Ti2ZnGa3(1 5 1) in Cmmm was studied in r2SCAN, where its work function equals 4.21 eV. Within r2SCAN+rVV10, NaYSe2 in R-3m is found to have a calculated density of 4.45 g/cm3, an energy relative to the most stable decomposition products of -155 meV per atom and a cohesive energy (E_coh) of 4.71 eV per atom. Within r2SCAN+rVV10, CeNiSb2 in P4/nmm is found to have a maximum on-site magnetic moment of 0.89 μ_B, a magnetization of 0.00 T, an absolute value of the spin polarization at EF of 0.00 % and an energy advantage of parallel spin alignment over the best alternative arrangement of -9 meV per magnetic atom. Within r2SCAN, LaFe9Ga4C in I4/mcm is found to have a modulus of rigidity of 65 GPa and an E of 167 GPa.